{"formula": "amorphous Al2O3 (7.2 OH/nm²) after the reaction Mo(C6H6)2 → Mo(C6H6)* + C6H6", "case": "H2 adsorbed, supercell area of 1.11 nm²", "xc": "HSE06-D3(BJ)//r2SCAN+rVV10", "remark": "not checked against measurements; one patch of a glass that a learned potential made; the precursor's own reaction is doubtful; the slab has a lower form", "E_ads of the molecule (negative = bound) [eV]": -0.40}
{"formula": "amorphous SiO2 functionalized with 4.1 Si-CH3 groups per square nanometer", "case": "butanethiol adsorbed, supercell area of 1.45 nm²", "xc": "HSE06-D3(BJ)//r2SCAN+rVV10", "remark": "not checked against measurements; one patch of a glass that a learned potential made; the slab may have a lower form", "E_ads of the molecule (negative = bound) [eV]": -0.71}
{"formula": "a-Si3N4 with 4.3 NH2/nm² and 4.3 NH/nm²", "case": "MoO2Cl2 adsorbed on a full inhibitor layer of trichloro(propyl)silane (bound by Si(nPr)Cl3 + H* → SiC3H7Cl2* + HCl; 2.6 per nm²), supercell area of 1.16 nm²", "xc": "HSE06-D3(BJ)//r2SCAN+rVV10", "remark": "not checked against measurements; one patch of a glass that a learned potential made; the slab has a lower form", "E_ads of the molecule (negative = bound) [eV]": -0.66}
{"formula": "amorphous Ta2O5 with 4.7 OH per nm²", "case": "HfI4 adsorbed, 1.27 nm² cell", "xc": "HSE06-D3(BJ)//r2SCAN+rVV10", "remark": "not checked against measurements; includes a surface proton's move; one patch of a glass that a learned potential made; the slab has a lower form", "E_ads of the molecule (negative = bound) [eV]": -3.08}
{"formula": "clean W(110) surface", "case": "HfCl4 adsorbed on a full inhibitor layer of diethyl disulfide (bound by Et2S2 → 2 C2H5S*; 2.7 per nm²), less one molecule per cell,, supercell area of 1.48 nm²", "xc": "optB88-vdW//r2SCAN+rVV10", "remark": "not checked against measurements; it binds more strongly between the inhibitors", "E_ads of the molecule (negative = bound) [eV]": -0.71}
{"formula": "hydroxylated monoclinic ZrO2(-111), with 4.5 bridging OH per nm²", "case": "HfCl4 adsorbed on a full inhibitor layer of bis(dimethylamino)dimethylsilane (bound by SiMe2(NMe2)2 + H* → SiC4H12N* + C2H7N; 2.3 per nm²), 1.33 nm² cell", "xc": "ωB97M-V//r2SCAN+rVV10", "remark": "not checked against measurements; the reference layer relaxed to a lower form", "E_ads of the molecule (negative = bound) [eV]": -0.41}
{"formula": "Si(100)-(2×1), with one Cl on each dimer atom", "case": "BCl3 adsorbed, 1.18 nm² cell", "xc": "r2SCAN+rVV10", "remark": "not checked against measurements", "E_ads of the molecule (negative = bound) [eV]": -0.25}
{"formula": "amorphous HfO2 surface bearing 6.7 OH groups per nm²", "case": "ethanethiol adsorbed, supercell area of 1.19 nm²", "xc": "ωB97M-V//r2SCAN+rVV10", "remark": "not checked against measurements; one patch of a glass that a learned potential made", "E_ads of the molecule (negative = bound) [eV]": -1.01}
{"formula": "TiN (100), bare", "case": "MoO2Br2 adsorbed on a full inhibitor layer of bis(dimethylamino)dimethylsilane (bound by SiMe2(NMe2)2 → SiC4H12N* + C2H6N*; 1.1 per nm²), supercell area of 1.78 nm²", "xc": "optB88-vdW//r2SCAN+rVV10", "remark": "not checked against measurements", "E_ads of the molecule (negative = bound) [eV]": -3.66}
{"formula": "clean Ru(0001) surface", "case": "MoO2Cl2 adsorbed on a full inhibitor layer of 3-hexyne (bound by hexyne → C6H9* + ½ H2; 3.2 per nm²), supercell area of 1.57 nm²", "xc": "rev-vdW-DF2//r2SCAN+rVV10", "remark": "not checked against measurements", "E_ads of the molecule (negative = bound) [eV]": -0.56}
{"formula": "clean Cu(111) surface", "case": "1,3-dimethylimidazol-2-ylidene adsorbed, supercell area of 0.88 nm²", "xc": "optB88-vdW//r2SCAN+rVV10", "remark": "not checked against measurements", "E_ads of the molecule (negative = bound) [eV]": -1.54}
{"formula": "bare Mo(110)", "case": "Mo(CO)6 adsorbed on a full inhibitor layer of acetylacetone (enol) (bound by Hacac → C5H7O2* + ½ H2; 3.3 per nm²), less one molecule per cell,, 1.54 nm² cell", "xc": "r2SCAN+rVV10", "remark": "not checked against measurements", "E_ads of the molecule (negative = bound) [eV]": -0.52}